When cubic Ru4Gd3Ge13 (#223) is calculated with r²SCAN, the magnetisation is 0.22 T and the spin polarisation at Fermi level is 4 %.
When rhombohedral Fe6Si (#166) is calculated with r²SCAN, the magnetisation is 2.15 T and the spin polarisation at Fermi level is -45 %.